| Crystal | Symmetry | Functional | Result |
|---|---|---|---|
| MgFe3O4 | P2/m | r2SCAN+U | maximum atomic magnetic moment μ_max 3.43 Bohr magnetons; spontaneous magnetization 0.00 T; magnetic energy difference ΔE = E_other − EFM (lowest-energy other order) -52 meV per magnetic atom |
| BaV3Au | P4/nmm | DFT (r2SCAN) | maximum atomic magnetic moment μ_max 1.84 Bohr magnetons; spontaneous magnetization 0.00 T; unsigned degree of spin polarisation at EF 0.00 % |